DFT results

MgCu2 (Fd-3m), platinum substitutional on copper, 1-in-16 replacement | PBE | substitution energy: -1.20 eV
SnSSe (C2/m), 2D form, number of layers: 1 | LDA | ionization energy: 6.29 eV
GaAl5N4As2 (P3m1), neutral vacancy on the aluminum sublattice (site 4 of 5), 36-atom cell, chemical potentials of the pure elements | PET-OMat-S (machine-learned potential) | formation energy: 2.72 eV
cubic strontium difluoride (Fm-3m), (111) facet, 16.6-Å-thick slab | r2SCAN | ionization energy: 8.10 eV; vs measured: SrF2 (Fm-3m): ionisation energy = 10.96 eV (printed as work function, counted from valence band top)
Sc6InN7 (R-3m), neutral vacancy on the scandium sublattice (site 1 of 3), 42-atom cell, chemical potentials of the pure elements | LDA (remark: doubtful: it includes the strain energy of another functional's geometry) | formation energy: 10.33 eV
B3AlP2As2 (Cm), (010) surface, 8.5 Å film | PBEsol | mean distance to the nearest neighbour: 2.032 Å | distance between the film's outermost nuclei: 7.894 Å | shortest distance between two atoms: 1.887 Å
Mg2ZnO3 (P-6m2) | r2SCAN | computed widest gap near the Fermi level: 2.467 eV | computed gap between filled and empty levels: 2.467 eV
tantalum digermanide (P3212), neutral carbon in an interstitial position, 27-atom supercell | PBEsol | density of states within about 0.4 eV of the Fermi level: 0.321 states/eV per atom
beta-YDS | r2SCAN | computed band gap: 5.49 eV
NbWO4 (I-4m2), (100) facet, 6.0-Å-thick slab | RPBE (remark: doubtful: it includes the strain energy of another functional's geometry) | surface energy: 1.15 J/m²
WSiGe (P3212), (0001) facet, 8.9-Å-thick slab | HSE06 (remark: doubtful) | work function: 4.37 eV
Sc3AlIn2N6 (Pmm2) | GW (G0W0@PBE) | computed band gap: 2.32 eV
zinc(II) oxide (I4/mmm), neutral vacancy on the zinc sublattice, -0.8% biaxial strain in the (001) plane, 32-atom supercell | PBEsol (remark: doubtful: the moment doesn't fit the electron count, so bands are partly filled on this k-mesh) | net spin moment of the cell: 1.732 μB | largest spin moment on one atom: 0.101 μB
Ta2NbSi6 (C222), (001) facet, 13.1-Å-thick slab | WC | density of states within about 0.2 eV of the Fermi level: 0.648 states/eV per atom
Li4InGa3Se8 (R3m) | PBE | density: 4.094 g/cm³ | mean distance to the nearest neighbour: 2.432 Å | lattice constant a: 8.190 Å | lattice constant c: 20.60 Å | mean distance from In to its 4 nearest neighbours: 2.665 Å | mean distance from Ga to its 4 nearest neighbours: 2.515 Å
Au2CuSn3 (P63/mmc), gallium substitutional on gold, x_Ga = 25% | PBEsol | lattice constant a: 4.329 Å | lattice constant c: 15.72 Å | mean distance from the doped site to its 8 nearest neighbours: 2.794 Å | change in volume per atom: 0.917 %